- β-Si3N4(0001) with 6.0 NH2 and 6.0 NH per nm², after adsorbing 4.0 HCl per nm², 1.50 nm² cell: HSE06//r2SCAN+rVV10 valence band edge of the top half of the slab, referenced to the vacuum level -6.89 eV, LUMO level of the upper half of the slab relative to vacuum -1.09 eV
- amorphous-phase InGaZnO₄, O atom (bonded to 1 In and 2 Ga; 2.50 Å from the defect) at interstitial H (charge +1; as a hydroxyl; nearest metals Zn at 2.2 Å, In at 2.5 Å, In at 2.6 Å, Ga at 2.6 Å and In at 2.7 Å): LAK on r2SCAN geometries (remark: such values missed their lab check; a learned potential made the glass) oxygen-17 quadrupolar coupling C_Q 4.63 MHz
- a-In-Zn-O (cation ratio In:Zn = 1:1), O atom (neighbours Zn at 1.85 Å (which has 3 O), In at 2.09 Å (5 O), Zn at 2.10 Å (4 O), Zn at 2.22 Å (4 O); 2.76 Å from the defect) at an O vacancy (charge 0; the missing O was bonded to 2 In and 3 Zn; nearest metals Zn at 1.7 Å, In at 2.0 Å, Zn at 2.2 Å, Zn at 2.6 Å and In at 2.6 Å): HSE06 on r2SCAN geometries (remark: such values missed their lab check; a learned potential made the glass) oxygen-17 quadrupolar coupling C_Q -1.26 MHz, asymmetry parameter η of the electric field gradient tensor 0.53
- gas-phase dissociative ionization e⁻ + HfCpH3 → HfCpH2 + H⁺ + 2 e⁻: PBE0-D3(BJ)//ωB97X-D3(BJ) (remark: not checked against measurements) 0 K thermochemical limit for the reaction 16.86 eV
- gas-phase dissociative electron attachment e⁻ + AlEt → Al⁻ + C2H5: CCSD(T)//ωB97X-D3(BJ) (remark: not checked against measurements) 0 K thermochemical limit for the reaction 2.34 eV
- single zinc solute atom on a substitutional site 3.8 Å below the (100) surface of iridium: RPBE on rescaled rev-vdW-DF2 geometries (remark: the same calculation in rev-vdW-DF2 missed its lab check on pure metals; the real surface reconstructs, unlike this one) energy to replace one iridium atom with zinc using the elemental solids as reservoirs 0.02 eV
- alpha-quartz SiO₂ [P3₂21, No. 154], gallium-nitrogen pair (Ga_Si–N_O), charge +1, spin 1/2, about C1 symmetry, nucleus: Ga with 3 O at 1.74 to 2.06 Å and 1 N at 1.95 Å, part of the defect, 1.95 Å from the atom with the most spin: r2SCAN on HSE06 geometries (remark: the isotropic part lacks core polarization; in a test radical the isotropic part was over 25% off the all-electron value) isotropic hf interaction constant a of ⁶⁹Ga -113 MHz, b(⁶⁹Ga) (axial hf term, A∥ = a + 2b) -3.18 MHz
- reaction POCl₂(g) → POCl(g) + Cl(g): B2GP-PLYP-D3(BJ)//ωB97X-D3(BJ) (remark: not checked against measurements) bond dissociation energy D_0 1.59 eV
- gas-phase reaction Ga(OAc)3 → Ga(OAc)2 + OAc: ωB97M-V//PBE0-D3(BJ) (remark: not checked against measurements) BDE at 298 K 453.7 kJ mol⁻¹, Gibbs free energy change of the reaction at 298 K and 1 bar 394 kJ mol⁻¹, Gibbs free energy change of the reaction at 500 K and 1 bar 352 kJ mol⁻¹, Gibbs free energy change of the reaction at 700 K and 1 bar 311 kJ mol⁻¹
- free-standing (110) slab of tetragonal (P42/nmc) ZrO₂ with 6 cation layers, both surfaces with 1 × (2 F in place of one O) per 26 Å² cell each, indexed to a 3.6 Å × 3.6 Å × 5.2 Å cell: PBEsol on r2SCAN+rVV10 geometries (remark: not checked against measurements) ΔE_bulk of the parent phase relative to the m-phase (P21/c) 78.7 meV per cation
- reaction Rh(CH2CHCH2)(CO)2(g) + 2 N2O(g) → Rh(s) + CO2(g) + C2H2(g) + 2 CO(g) + 3/2 H2(g) + 2 N2(g): RPBE//rev-vdW-DF2 (remark: this method missed its lab check, putting depositions too far uphill) reaction energy (electronic) -1.24 eV, Gibbs reaction energy at 200 °C, all gases at 1 bar each -4.68 eV, Gibbs reaction energy at 300 °C, all gases at 1 bar each -5.29 eV, Gibbs reaction energy at 400 °C, all gases at 1 bar each -5.90 eV
- aqueous-phase Zn–O bond scission by HCl in the Zn(OH)(H₂O)₂–OSn(OH)₃ cluster model of In-, Ga-, Zn- or Sn-based oxides (IGZO, ITO, etc.), extra explicit H2O: 3, etchant: 1 mol/L, preassociated, pathway: metal binds incoming ligand first: r2SCAN-D4/SMD//B3LYP-D4 (remark: this method missed its lab check; the change with temperature is unreliable; the metal has fewer neighbors than in many solids, so may react far more easily than its film; the metal may hold too few waters; ωB97M-V's barriers on metals are below measured ones; forms with a further bridge, which can be much lower, were left out) log10 of the Eyring rate constant per bond (s⁻¹) at 80 °C and 1 M preassociated etchant 9.5
- clean (101̄0) facet of Ru, reaction MoO2Cl2 → MoO2Cl* + Cl*, surface cell area 0.92 nm², p = 10 Pa: transition-state theory on r2SCAN+rVV10 (remark: this method missed its lab check on sticking probabilities; no saddle was found; r2SCAN+rVV10's magnetism here may be an artefact; the path is probably at a poor site) lg(rf / s⁻¹) per site, reverse reaction excluded, T = 250 °C 4.2
- solid W(C3H5N)(MeCN)Cl4 (C3H5N has SMILES C=CC[N-2]), molecular crystal, space group P21, 2 formula units per primitive cell, an ordered model of a disordered crystal: PBE0-D4//rev-vdW-DF2 (remark: the same calculation in rev-vdW-DF2 missed its lab check on differences between like compounds; a free molecule has an imaginary mode) energy of sublimation in the static-lattice approximation 137.5 kJ mol⁻¹, enthalpy of sublimation at 298 K 133.3 kJ mol⁻¹, D4 dispersion correction to the static sublimation energy 114.7 kJ mol⁻¹
- a-HfO₂-coated a-InGa₃Zn₂O₈, O atom (bonded to 2 Hf at 1.96 to 2.14 Å, 1 Ga at 2.30 Å and 1 In at 2.44 Å; 0.3 Å into the amorphous InGa3Zn2O8 from the interface) in a stack: hybrid DFT (HSE06) (remark: one small model of the interface) ground-state intrinsic atomic orbital charge q_IAO of O -0.76 e
- the reaction CH3CCH2* → CH3CCH* + H* on Si-terminated C49-TiSi2(021) (axes a < c < b): r2SCAN+rVV10//rev-vdW-DF2 (remark: not checked against measurements) reaction energy with each species adsorbed separately -0.15 eV